DFT results

| Compound | Space group | System | Theory | Remark | Result |
|---|---|---|---|---|---|
| CaPdF4 | I4/mcm | - | r2SCAN | - | percent change in lattice parameter a per 1% change in volume 0.40; percent change in lattice parameter c per 1% change in volume 0.19 |
| monoclinic Cr₂TiS₄ | No. 12 | - | r2SCAN | - | one-dimensional rms displacement of Cr atoms at 0 K 0.042 Å; one-dimensional rms displacement of Ti atoms at 0 K 0.044 Å; one-dimensional rms displacement of S atoms at 0 K 0.048 Å |
| monoclinic palladium pyrophosphate | No. 15 | - | r2SCAN | - | one-dimensional rms displacement of Pd atoms at 298 K 0.076 Å; one-dimensional rms displacement of P atoms at 298 K 0.075 Å; one-dimensional rms displacement of O atoms at 298 K 0.100 Å |
| monoclinic Ag₂Ga₂Te₃Se | No. 5 | - | r²SCAN+rVV10 | - | mean onsite force constant of the silver atoms 52 N/m; mean onsite force constant of the gallium atoms 130 N/m; mean onsite force constant of the tellurium atoms 122 N/m; mean onsite force constant of the selenium atoms 123 N/m |
| monoclinic Be₂Sn₂AsP₃ | No. 5 | hole carriers | HSE06 + spin-orbit coupling | - | 300 K Seebeck coefficient when doped to 1e+18 carriers per cubic centimeter 380 μV K⁻¹; 300 K Seebeck coefficient when doped to 1e+19 carriers per cubic centimeter 203 μV K⁻¹; 300 K Seebeck coefficient when doped to 1e+20 carriers per cubic centimeter 97 μV K⁻¹; 300 K Seebeck coefficient when doped to 1e+21 carriers per cubic centimeter 38 μV K⁻¹ |
| tetragonal AgCuHgSiSe₄ | No. 82 | electron transport | HSE06 + spin-orbit coupling | - | 300 K Seebeck coefficient when doped to 1e+18 carriers per cubic centimeter -217 μV K⁻¹; 300 K Seebeck coefficient when doped to 1e+19 carriers per cubic centimeter -74 μV K⁻¹; 300 K Seebeck coefficient when doped to 1e+20 carriers per cubic centimeter -31 μV K⁻¹ |
| monoclinic Ag₃P₁₁ | No. 8 | - | r2SCAN | signs depend on the cell's orientation | piezoelectric constant d11 0.1 pC/N; piezoelectric constant d12 0.2 pC/N; piezoelectric constant d13 -0.1 pC/N; piezoelectric constant d15 -3.5 pC/N; piezoelectric constant d24 2.1 pC/N; piezoelectric constant d26 0.4 pC/N |
| monoclinic strontium magnesium pyrophosphate | No. 14 | - | r2SCAN | - | centre of the most intense infrared absorption band 1104 1/cm; highest infrared intensity among the vibrational modes 1415 km/mol; total infrared absorption intensity 6910 km/mol; maximum polar-mode LO frequency ωLO 1213 1/cm |
| tetragonal SrCaO₂ | No. 141 | - | r2SCAN | - | E_hull 35 meV/atom; E_coh per atom 5.45 eV per atom; mass per unit volume 4.27 g/cm^3 |
| trigonal MgMnTeO₆ | No. 163 | 300 K | r²SCAN+U | - | phononic part of the thermal conductivity for heat flow along the crystallographic a axis 17 W/(m K); LTC along the b-axis 17 W/(m K); c-axis phonon thermal conductivity kph 6.5 W/(m K) |
| rhombohedral ZnAlAsSe | No. 160 | - | r2SCAN | - | one-dimensional rms displacement of Zn atoms at 298 K 0.110 Å; one-dimensional rms displacement of Al atoms at 298 K 0.093 Å; one-dimensional rms displacement of As atoms at 298 K 0.088 Å; one-dimensional rms displacement of Se atoms at 298 K 0.092 Å |
| Mg8Mn3O11 | R-3m | - | r²SCAN+U and HSE06 | - | εs 12.5 |
| monoclinic AgAsO₃ | No. 12 | electron transport | HSE06 + spin-orbit coupling | - | 900 K Seebeck coefficient when doped to 1e+18 carriers per cubic centimeter -487 μV K⁻¹; 900 K Seebeck coefficient when doped to 1e+19 carriers per cubic centimeter -291 μV K⁻¹; 900 K Seebeck coefficient when doped to 1e+20 carriers per cubic centimeter -121 μV K⁻¹ |
| BaY2CuO5 | Pnma | - | r2SCAN | - | u_rms(Ba) along a at 298 K 0.080 Å; rms displacement u_rms of Ba along [010] at T = 298 K 0.081 Å; 298 K rms displacement ⟨u_c²⟩^(1/2) of barium atoms 0.094 Å; u_rms(Y) along a at 298 K 0.061 Å; rms displacement u_rms of Y along [010] at T = 298 K 0.062 Å; 298 K rms displacement ⟨u_c²⟩^(1/2) of yttrium atoms 0.063 Å |
| hexagonal CaAs₂O₆ | No. 193 | 600 K | r2SCAN | - | 50% thermal conductivity accumulation frequency at 100 nm grain size 123 1/cm; 90% thermal conductivity accumulation frequency at 100 nm grain size 381 1/cm |
| FeB-type TiSi | Pnma | - | r2SCAN | - | u_rms(Ti) along a at 298 K 0.061 Å; rms displacement u_rms of Ti along [010] at T = 298 K 0.062 Å; 298 K rms displacement ⟨u_c²⟩^(1/2) of titanium atoms 0.059 Å; u_rms(Si) along a at 298 K 0.066 Å; rms displacement u_rms of Si along [010] at T = 298 K 0.058 Å; 298 K rms displacement ⟨u_c²⟩^(1/2) of silicon atoms 0.063 Å |